Simulation summary

With r2SCAN, we obtain for Co migration by the vacancy mechanism in TiAl3 in I4/mmm (on Al's site, paired with a vacancy of Al) (remark: not checked against measurements; activation energies built on it missed their lab check) a migration barrier (within the (001) plane) of 1.27 eV, a upper bound on the migration barrier (in all three dimensions) of 1.68 eV and a top of the highest hop in which the guest moves (above the lowest guest-vacancy pair) of 1.27 eV. Calculations on the reaction [CHO2]* + Ru(tmm)(CO)3 → [CHO2]Ru(tmm)(CO)2* + CO (Ru(tmm)(CO)3 = tricarbonyl(trimethylenemethane)ruthenium) at a full inhibitor layer of HCOOH (bound by HCOOH + OH* → CHO2* + H2O; 1.4 per nm²), less one molecule per cell, on SiOCH model surface of methylated a-SiO2 (2.8 Si-CH3/nm², 1.4 OH/nm²) (1.45 nm² cell) with rev-vdW-DF2//r²SCAN+rVV10 (remark: not checked against measurements; from a constrained structure, not a true saddle; one patch of a glass that a learned potential made; the slab may have a lower form) yield a transition-state energy (relative to the separated reactants) of 1.45 eV and an activation barrier (from the adsorbed state) of 1.90 eV. With r²SCAN+rVV10, we obtain for the reaction HfCp(NMe2)3 → Hf(C5H5)(NMe2)2* + NMe2* (HfCp(NMe2)3 = (cyclopentadienyl)tris(dimethylamido)hafnium) at a full inhibitor layer of methanethiol (bound by MeSH → CH3S* + ½ H2; 6.3 per nm²) on pristine Ru(0001) (1.57 nm² cell) (remark: not checked against measurements; from a constrained structure, not a true saddle) a transition-state energy (relative to the separated reactants) of 3.21 eV, an activation barrier (from the adsorbed state) of 3.91 eV and a shift of the transition-state energy by the inhibitor (inhibited less uninhibited surface, each at its best site) of 5.70 eV. Calculations on the step (edge ∥ [010]) on the (100) surface (Al termination) of RuAl (ruthenium aluminide) in Pm-3m, No. 221 (unreconstructed, one layer high, from the vicinal (301) surface with terraces 8.9 Å wide, lowest-energy edge termination in PBEsol at midway chemical potentials, whose least coordinated atom is Al with 6 neighbours, with 0.5 more Al atoms per period than the crystal and its terraces would have) with PBEsol yield a lowering of the step energy by relaxation (per period) of -114 meV, a number of missing neighbours per period (within 3.09 Å, beyond the terraces') of 6, a step period of 2.98 Å and a step height of 2.98 Å.